crystal  theory  remark  result
Sc(0001) on Pd2Si(11−21) (Fe2P structure)  r2SCAN+rVV10  this method failed its lab check  interfacial work of separation 3.76 J/m^2; work of adhesion (lesser of the work of separation and twice the metal surface energy) 3.00 J/m^2; contact angle 0 degrees
orthorhombic dicalcium silicide (100) with a rhombohedral strontium cyanamide (11-20) overlayer  r2SCAN+rVV10  -  interfacial work of separation 0.91 J/m^2; minimum atom–atom distance between film and substrate 2.30 Å; interface dipole barrier -0.68 eV
monoclinic strontium dialuminate (110) with a tetragonal calcium hydride chloride (001) overlayer  r2SCAN+rVV10  -  interfacial work of separation 0.67 J/m^2; minimum atom–atom distance between film and substrate 2.23 Å; interface dipole barrier 0.92 eV
Fm-3m Al(111) on P-3m1 PdTe2(0001)  r2SCAN+rVV10  -  interfacial work of separation 1.06 J/m^2; minimum atom–atom distance between film and substrate 2.72 Å; V$_{CPD}$ -0.80 eV
hcp thallium(0001) with a cubic Laves phase YPt$_{2}$(111) overlayer  r2SCAN+rVV10  -  interfacial work of separation 1.93 J/m^2; minimum atom–atom distance between film and substrate 2.77 Å; V$_{CPD}$ 1.28 eV
antimony(0001)/magnesium titanate (10−14)  r2SCAN+rVV10  this method failed a lab check: a work of adhesion's change between two substrates  interfacial work of separation 0.38 J/m^2; work of adhesion (lesser of the work of separation and twice the metal surface energy) 0.38 J/m^2
tetragonal barium tungstate (101) with a tetragonal tin dioxide (101) overlayer  r2SCAN+rVV10  -  interfacial work of separation 0.90 J/m^2; minimum atom–atom distance between film and substrate 2.09 Å; interface dipole barrier 2.42 eV
CuAu(101)/WC-terminated ditungsten carbide (110)  r2SCAN+rVV10  -  interfacial work of separation 3.18 J/m^2; work of adhesion (lesser of the work of separation and twice the metal surface energy) 2.81 J/m^2; contact angle 0 degrees; vertical distance across the interface 1.60 Å
rhombohedral copper aluminum oxide (01-12) with a pyrite-type ruthenium diselenide (100) overlayer  r2SCAN+rVV10  -  interfacial work of separation 0.86 J/m^2; minimum atom–atom distance between film and substrate 2.58 Å; interface dipole barrier -0.10 eV
tetragonal AlGaAs$_{2}$(100) [zincblende (110)] with a cubic ZrRh$_{3}$(110) overlayer  r2SCAN+rVV10  this method failed a lab check: work of separation  interfacial work of separation 3.38 J/m^2
orthorhombic silver selenate (001) with a cubic Sc$_{3}$InN(100) overlayer  r2SCAN+rVV10  this method failed a lab check: work of separation  interfacial work of separation 5.25 J/m^2
cubic aluminum arsenide (110) with a tetragonal Zr$_{5}$Te$_{4}$(110) overlayer  r2SCAN+rVV10  this method failed a lab check: work of separation  interfacial work of separation 0.62 J/m^2